decomposition of chemisorbed or physisorbed Hf(NH2)F3 to surface-bound Hf(NH2)F2 and F on Hf/N-terminated HfN(100) by rev-vdW-DF2 => Hf-F separation at the saddle point for the dissociating bond 3.89 angstrom, abs(ν_imag) at the TS, rigid slab 88 1/cm, Bader charge on the adsorbate in the transition state (net) -1.22 e, ΔE_ZPE‡ for the forward reaction -0.02 eV
an O vacancy with added 2 H near the interface of Al2O3 on Al0.25Ga0.75N(0001), 0.8 Å into the amorphous Al2O3 from interface 1, the Ga face, (0001), of Al0.25Ga0.75N against Al2O3 by HSE06 (remark: one site in one model; the passivant doesn't stay bonded at the defect; its depth differs with its charge; this method missed its lab check) => isotropic Ga-69 hyperfine coupling constant of the atom with the largest spin density, charge state +3 2410.5 MHz
m-ZrO2, defect pair of Cl on the O site and F on the O site, charge -1, spin 1/2, on the O site with 3 Zr at a mean 2.09 Å and the O site with 3 Zr at a mean 2.09 Å, about C1 symmetry, nucleus: O with 4 Zr at 2.15 to 2.26 Å, 3.81 Å from the atom with the most spin by HSE06 (remark: this charge is never the stable one) => isotropic hyperfine interaction with the oxygen-17 nucleus -0.93 MHz, A_dip(¹⁷O) (A∥ = A_iso + 2A_dip) -3.45 MHz, ¹⁷O quadrupole coupling constant -0.60 MHz, electric field gradient asymmetry parameter 0.37, Voronoi atomic spin population ρ 0.037 electrons, p-projected spin magnetization within the atom's PAW sphere 0.011 electrons
gaseous SiH2(CO), name: carbonyldihydridosilicon by binary-encounter-Bethe (BEB) theory on G0W0 levels//ωB97X-D3(BJ) (remark: not checked against measurements) => position of the maximum in the electron ionisation cross-section 66 eV
N,F-codoped monoclinic ZrO2 (P21/c) with N on 1.56% and F on 1.56% of anion sites, stress-free, Zr32O62NF cell by HSE06 on r²SCAN+rVV10 geometries (remark: not checked against measurements) => calculated E_gap (counting any defect levels) 4.90 eV
zinc-blende GaP (F-43m), Ta on Ga's site, net spin 1 μB at charge +1 and 2 μB at charge 0 by r2SCAN => ΔQ (+1/0) 1.09 amu^½ Å, maximum ionic displacement between the +1 and 0 charge states 0.04 angstrom
bare (0001)-oriented β-Si3N4 surface, C atom (bonded to O and Mo, and to N of the surface; one of 2 alike) of intact adsorbed Mo(CO)6, coverage 0.67 per nm² by r²SCAN ΔSCF on r²SCAN+rVV10 geometries (remark: its lab check passed, but had no case like this; the surface is metastable, as it has a lower form; at best metastable, as a reacted form is lower; less sure, as electrons probably drifted into a level that the hole pulls down) => EB(C 1s) (adsorbate-free surface E_vac = 0, calibrated to one experimental line) 292.46 eV
a-In-Ga-O (cation ratio In:Ga = 1:5), In atom (bonded to 6 O; 3.84 Å from the defect) at an O vacancy (charge 0; the missing O was bonded to 1 In and 2 Ga; nearest metals Ga at 1.5 Å, Ga at 1.7 Å, In at 2.2 Å, Ga at 3.5 Å and Ga at 3.6 Å) by r2SCAN (remark: not checked against measurements; a learned potential made the glass; with the core hole its sign may differ) => In 1s binding energy shift in the initial-state approximation, relative to the In mean in the pristine film 0.39 eV, In 1s BE shift (initial state only, same atom, defective minus pristine) 0.22 eV